DFT results

[DFT (PBEsol)] HfTi₅N₆ [C2/m, monoclinic], uniaxially strained by +1.6% along [100], zero transverse strain: density of states within about 0.4 eV of the Fermi energy = 0.405 states/eV per atom, ΔE vs. the undeformed cell = 3.860 meV per atom, uniaxial stress (tension positive) = 8.216 GPa
[PBE+D3(BJ)] PdS₂ [Pbca, orthorhombic], under biaxial strain of +1% in the (001) plane (remark: doubtful): density of states within about 0.4 eV of the Fermi energy = 0.249 states/eV per atom, ΔE vs. the undeformed cell = 1.898 meV per atom
[DFT-LDA] NbWMo2S8 [Cm], +2.4% uniaxial strain along [010], other dimensions held (remark: doubtful: the average over energy may be far from the value at the Fermi level itself, and can even change the other way): density of states within about 0.4 eV of the Fermi energy = 0.229 states/eV per atom
[DFT (PBEsol)] Ta₃WSi₈ [Immm, orthorhombic]: density of states within about 0.4 eV of the Fermi energy = 0.253 states/eV per atom
[DFT (PBEsol)] CdCuGa₄O₈ [F4̄3m, cubic]: density of states within about 0.4 eV of the Fermi energy = 0.249 states/eV per atom, spin polarization around the Fermi energy = -72.84 %, maximum site-projected spin moment = 0.590 Bohr magnetons
[DFT (PBE)] Ti₈C₅ [R3̄m, rhombohedral]: density of states within about 0.4 eV of the Fermi energy = 0.510 states/eV per atom
[BLYP] B₈NAs₄Sb₃ [P3m1, trigonal]: density of states within about 0.4 eV of the Fermi energy = 0.072 states/eV per atom
[DFT (PBEsol)] CuSnAl₄O₈ [C2/m, monoclinic]: density of states within about 0.4 eV of the Fermi energy = 0.181 states/eV per atom